First-principles data

formula; system; functional; remark; result
clean ruthenium (0001) surface; "tricarbonyl(2,3-dimethylbutadiene)ruthenium adsorbed on a full inhibitor layer of 3-hexyne (bound by hexyne → C6H9* + ½ H2; 3.2 per nm²), surface cell area 1.57 nm²"; r2SCAN+rVV10; -; "shortest distance from the molecule's O to an inhibitor's H 2.54 Å; height of the precursor's Ru above the undisturbed layer's top heavy atom 2.8 Å; net Bader charge of the adsorbed molecule -0.01 e"
bare Mo(110); "tricarbonyl(cycloheptatriene)molybdenum adsorbed on a full inhibitor layer of ethanol (bound by EtOH → C2H5O* + ½ H2; 5.9 per nm²), less one molecule per cell,, 1.54 nm² cell"; r2SCAN+rVV10; "it binds more strongly between the inhibitors; the reference layer relaxed to a lower form"; "shortest distance from the molecule's O to an inhibitor's H 2.54 Å; height of the precursor's Mo above the undisturbed layer's top heavy atom 3.3 Å; net Bader charge of the adsorbed molecule -0.33 e"
clean tungsten (110) surface; "tricarbonyl(trimethylenemethane)ruthenium adsorbed on a full inhibitor layer of butylphosphonic acid (bound by BuPO3H2 → PC4H10O3* + ½ H2; 5.4 per nm²), surface cell area 1.48 nm²"; r2SCAN+rVV10; -; "shortest distance from the molecule's O to an inhibitor's H 2.60 Å; height of the precursor's Ru above the undisturbed layer's top heavy atom 2.0 Å; net Bader charge of the adsorbed molecule -0.02 e"